{"formula": "aqueous cleavage of the Si-O bond of Si(OSi(OH)3)F2-OSi(OH)3 (a cluster model of SiO2) by F⁻", "case": "3 further explicit waters, etchant at 1 mol/L, associative path", "xc": "ωB97M-V/SMD//B3LYP-D4", "remark": "this method missed its lab check", "electronic energy change from the isolated reactants to intermediate 3 (adduct) [kJ mol⁻¹]": -60.1, "electronic energy ΔE of transition state 4 (H transfer) with respect to the free reactants [kJ mol⁻¹]": -60.5, "E(adduct INT4) − E(separated reactants) [kJ mol⁻¹]": -66.6, "electronic energy change from the separated reactants to the fifth intermediate (an adduct) [kJ mol⁻¹]": -72.4, "electronic energy ΔE of transition state 5 (Si–O scission) with respect to the free reactants [kJ mol⁻¹]": -70.4, "electronic energy of the exit-channel complex relative to the separated-reactant asymptote [kJ mol⁻¹]": -99.1}
{"formula": "the reaction SiH3I* → SiH3* + I* on Cu(111)", "xc": "rev-vdW-DF2", "TS Si···I distance (bond cleavage) [Å]": 2.89, "magnitude of the imaginary vibrational wavenumber at the saddle point, slab kept rigid [1/cm]": 137, "net charge on the adsorbate at the saddle point (Bader partitioning) [e]": -0.18, "zero-point energy correction to the forward activation energy [eV]": 0.00}
{"formula": "electron-induced loss of a singly charged fluorine cation from gas-phase CFBr₃ leaving neutral CBr₃ and 2 free electrons", "xc": "r2SCAN-D4//ωB97X-D3(BJ)", "thermodynamic energy threshold E_thr at 0 K [eV]": 21.84}
{"formula": "elementary step CHC(O)CHCCHC* + * → CCHCCHCO* + CH* on Ru(0001)", "xc": "harmonic transition-state theory on rev-vdW-DF2", "remark": "this method missed its lab check on barriers", "200 °C forward rate constant, log10(k/s⁻¹)": 11.1, "300 °C forward rate constant, log10(k/s⁻¹)": 11.6, "400 °C forward rate constant, log10(k/s⁻¹)": 11.9, "base-10 logarithm of the per-site reverse rate constant in s⁻¹ at 300 °C and unit coverages": 3.7}
{"formula": "a-InGaZnO₄ cooled at a rate of 3 × 10¹² K/s", "case": "O atom (bonded to 1 Ga and 2 Zn; to 1 In, 1 Ga and 2 Zn without the defect; 2.64 Å from the defect) at interstitial H (charge -1; as a hydroxyl; nearest metals Zn at 2.3 Å, Zn at 2.5 Å, In at 2.6 Å, In at 2.6 Å and Ga at 3.0 Å)", "xc": "DFT-r2SCAN", "remark": "not checked against measurements; a learned potential made the glass; it may ionize in a larger cell; metals trap two of the electrons, and in HSE06 such forms are almost never as stable as charge +1; without the cell's charged background, about 0.2 eV higher per unit of positive charge; with the core hole its sign may differ", "initial-state O 1s core-level binding energy shift relative to the O average in the defect-free film [eV]": -0.20, "initial-state O 1s core-level shift (CLS) from the same atom's binding energy in the pristine structure [eV]": -0.19}
{"formula": "gas-phase reaction HfCl3(OtBu) → HfCl3 + OtBu", "xc": "a collision-limit estimate on CCSD(T)//PBE0-D3(BJ)", "remark": "not checked against measurements", "log₁₀ of the upper-bound high-pressure-limit rate coefficient in s⁻¹ at 200 °C": -40.7, "log₁₀ of the upper-bound high-pressure-limit rate coefficient in s⁻¹ at 300 °C": -30.2, "log₁₀ of the upper-bound high-pressure-limit rate coefficient in s⁻¹ at 400 °C": -22.9}
{"formula": "Si(100)-(2×1), with one H on each dimer atom", "case": "N atom (in FN; bonded to F, and to 2 Si of the surface) of reacted NF3 (split into FN (on Si) and 2 × F (on Si)), coverage 0.85 per nm²", "xc": "r2SCAN ΔSCF on r2SCAN+rVV10 geometries", "remark": "not checked against measurements; other products may be lower; less sure, as electrons probably drifted into a level that the hole pulls down", "N 1s XPS peak shift in binding energy, referenced to N with 3 bonded F neighbours in NF₃ vapour [eV]": -10.47, "final-state relaxation contribution to the N 1s chemical shift from nitrogen bonded to 3 fluorine atoms in the free NF₃ molecule [eV]": -4.12}
{"formula": "hafnon (HfSiO₄)", "case": "P interstitial", "xc": "r2SCAN with HSE06 band edges", "remark": "a lower state may be missing; such peaks were too low in GaN", "free-to-bound emission peak (radiative electron capture, initial q = +2) [eV]": 2.52}
{"formula": "clean α-Al₂O₃(0001)", "case": "C atom (in C9H24HfN3; bonded to 2 H, N and C; C-N 1.49 Å, C-C 1.52 Å; one of 2 alike) of the adsorbed product of the step Hf(NEtMe)4 → Hf(NEtMe)3* + NEtMe*, coverage 0.73 per nm²", "xc": "HSE06 ΔSCF on r2SCAN+rVV10 geometries", "remark": "its lab check passed, but had no case like this; the product may have lower forms", "C 1s binding energy (referenced to the vacuum level of the adsorbate-free surface, calibrated to one measured line) [eV]": 290.81}
{"formula": "the reaction CHCHCCHC* → CCHCCHC* + H* on Rh(111)", "xc": "rev-vdW-DF2", "remark": "not checked against measurements", "reaction energy for separately adsorbed reactants and products [eV]": 0.30}
{"formula": "the gas-phase ion-pair formation e⁻ + GeF4(PH3) → GeF3(PH3)⁺ + F⁻ + e⁻", "xc": "ωB97M-V//ωB97X-D3(BJ)", "remark": "not checked against measurements", "thermodynamic energy threshold E_thr at 0 K [eV]": 8.88}
{"formula": "amorphous ternary oxide containing indium and gallium in a mole ratio of 3 to 1", "case": "In atom (neighbours O at 2.03, 2.09, 2.10, 2.15 and 2.24 Å; nearest metal In at 3.21 Å; 5.12 Å from the defect) at an O vacancy (charge +1; the missing O was bonded to 4 In; nearest metals In at 2.0 Å, In at 2.3 Å, In at 2.6 Å, In at 3.4 Å and In at 3.9 Å)", "xc": "DFT-r2SCAN", "remark": "a learned potential made the glass; it may ionize in a larger cell; this form is never the stable one in HSE06", "atomic s spin population ρ_s in the PAW sphere [electrons]": 0.004, "p-projected spin density integrated over the atomic PAW sphere [electrons]": 0.002, "spin-up minus spin-down d occupation in the atom's PAW sphere [electrons]": 0.001}
{"formula": "Ru₂Al₃", "sg": "I4/mmm, #139", "case": "Ru self-interstitial, in an open site, not as a dumbbell, lowest such form found", "xc": "r2SCAN + dilute-defect thermodynamics with r2SCAN vibrations", "remark": "not checked against measurements; uses lower magnetic states in which it wasn't relaxed", "log10 of the equilibrium defect concentration per lattice site at 400 °C in the stoichiometric crystal": -44.7, "log10 of the equilibrium defect concentration per lattice site at 400 °C with 0.2 at.% excess Al": -51.7, "log10 of the equilibrium defect concentration per lattice site at 400 °C with 0.2 at.% excess Ru": -37.7}
{"formula": "beta-Si3N4", "sg": "P63/m", "case": "P on Si's site next to interstitial H, net spin 1 μB at charge -1 and 0 μB at charge -2", "xc": "DFT-r2SCAN", "remark": "it has rearranged away from the named sites; one charge is never the lowest (negative U); this method missed its lab check", "E(−/2−) - E_VBM [eV]": 3.52, "E_CBM - E(−/2−) [eV]": 1.47}
{"formula": "free-standing HfO₂ slab (parent phase: polar orthorhombic Pca21, orientation: (011), cation layers: 8)", "case": "polar axis c, with 1 × (O added as a peroxide) on each face per 37 Å² cell", "xc": "HSE06 on r2SCAN+rVV10 geometries", "remark": "this method missed its lab check; it may have no barrier to the lower form; only metastable; the k-mesh can miss a band edge", "ionization energy (IE) from the bulk VBM at the face with positive polarization charge [eV]": 6.65, "IE from the bulk valence band edge (P⁻ face) [eV]": 7.91}
{"formula": "alpha-CaF₂", "case": "O incorporated on the F sublattice complexed with the H interstitial, in its lowest form at each charge", "xc": "DFT-r2SCAN", "remark": "the pair may not be bound; one charge would lose its carrier to a band; not checked against measurements", "E(2+/+) - E_VBM [eV]": -0.05, "pressure coefficient of ε(+2/+1) − E_V [meV/GPa]": -56, "rate of change with pressure of E_C − E_T for the (+2/+1) level [meV/GPa]": 124}
{"formula": "Al", "sg": "Fm-3m, #225", "case": "P on Al's site at the top of the slip by 1/6[11-2] on (111)", "xc": "DFT-r2SCAN", "remark": "not checked against measurements", "E_seg at the site nearest the fault plane, negative for binding [eV]": -0.183, "change in fault energy per 1% of sites, estimated for a dilute random solid solution [mJ/m²]": -11.2}
{"formula": "amorphous SiO2 with 4.1 OH per nm²", "case": "reaction O-H* + ZnEt2 → O-ZnEt* + C2H6 (ZnEt2 = diethylzinc) at a full inhibitor layer of (dimethylamino)trimethylsilane (bound by SiMe3(NMe2) + H* → SiC3H9* + C2H7N; 2.8 per nm²), 1.45 nm² cell, gas at 10 Pa", "xc": "transition-state theory on HSE06-D3(BJ)//r2SCAN+rVV10", "remark": "not checked against measurements; one patch of a glass that a learned potential made; the slab has a lower form; with estimated vibrations", "log10(net TOF / s⁻¹) at 150 °C, without competing reactions": -8.1, "log10(net TOF / s⁻¹) at 250 °C, without competing reactions": -6.9, "log10(net TOF / s⁻¹) at 350 °C, without competing reactions": -6.0}
{"formula": "gas-phase dissociative ionization e⁻ + In(iPr)2 → In(iPr) + iPr⁺ + 2 e⁻", "xc": "PBE0-D3(BJ)//ωB97X-D3(BJ)", "remark": "not checked against measurements", "thermodynamic energy threshold E_thr at 0 K [eV]": 8.12}
{"formula": "BCl2 adsorbed on Ir(111)", "xc": "rev-vdW-DF2", "remark": "this method missed its lab check", "formation energy E_f with respect to gaseous HCl, BH₃ and H₂ [eV]": -3.26}
{"formula": "zinc blende GaN with Zn on 4.17% of the cation sites and Si on 4.17% of the cation sites", "case": "stress-free, one quasi-random Ga44Zn2Si2N48 cell", "xc": "HSE06 on r2SCAN+rVV10 geometries", "remark": "this method missed its lab check", "calculated bandgap (counting any defect levels) [eV]": 2.6}
{"formula": "the gas-phase dissociative ionization e⁻ + VOF2 → VOF + F⁺ + 2 e⁻", "xc": "B2GP-PLYP-D3(BJ)//ωB97X-D3(BJ)", "remark": "not checked against measurements", "thermodynamic energy threshold E_thr at 0 K [eV]": 23.10}
{"formula": "gas-phase dissociative ionization e⁻ + ZnEt2(AsH3) → ZnEt2 + AsH3⁺ + 2 e⁻", "xc": "B2GP-PLYP-D3(BJ)//ωB97X-D3(BJ)", "remark": "not checked against measurements", "thermodynamic energy threshold E_thr at 0 K [eV]": 9.78}
{"formula": "C", "sg": "Fd-3m", "case": "Ce on C's site, neutral", "xc": "HSE06 (partly with r2SCAN force constants) + T-matrix", "remark": "not checked against measurements; from a small supercell, whose images affect the defect strongly", "resonant frequency of phonon–defect scattering [THz]": 4.1}